Al-site Ru at the commensurate NiAl(110)/3C-SiC(111) heterointerface, Si-terminated on the SiC side, most stable site, one solute atom per 1.16 nm², matched at 10:14 surface cells, rotated by 10.9°, SiC strained by 1.4% and -0.6% / r2SCAN (remark: an idealized interface, with no sites tried inside the SiC) / shortest Ru-Si distance from the solute 2.37 Å / shortest Ru-C distance from the solute 2.41 Å / shortest Ru-Ni distance from the solute 2.48 Å / shortest Ru-Al distance from the solute 2.63 Å / Bader charge of the Ru solute -0.69 e / Hirshfeld magnetic moment of the Ru solute 0.00 μB
C1 (CaF2-type) NiSi₂ with Ru substituted on Si sites at the Σ11 (113)[11̄0] symmetric tilt grain boundary, most stable site, one solute atom per 0.72 nm² / r2SCAN / shortest Ru-Si distance from the solute 2.33 Å / shortest Ru-Ni distance from the solute 2.61 Å / Bader charge of the Ru solute -0.39 e / Voronoi volume of the Ru solute 14.4 Å³